## restructured a-Ta2O5 with OH groups after adsorption of 3.1 HF molecules per nm², cell area 1.27 nm²
r2SCAN+rVV10 results
remark: from a provisional projection; one patch of a glass that a learned potential made
mean F-Ta ICOHP for added F bonded to 1 Ta: -6.08 eV
mean fluorine–tantalum bond order (ICOBI) for added fluorine bound to 1 Ta: 0.69